DFT results

According to r2SCAN, Ga-site Ca (Ca_Ga) in zincblende GaP has a d_min(Ca–P), q = 0 of 2.62 Å, an off-center distance of the Ca dopant, charge state 0 of 0.70 Å, a d_min(Ca–P), q = -1 of 2.58 Å and an off-center distance of the Ca dopant, charge state -1 of 0.21 Å.